{"formula": "intermetallic Ti2Rh5Ir", "sg": "Amm2", "xc": "r2SCAN meta-GGA", "states at the Fermi level [per eV per atom]": 0.73}
{"formula": "intermetallic BaPdGa3", "sg": "Cmcm", "xc": "r2SCAN meta-GGA", "states at the Fermi level [per eV per atom]": 0.34}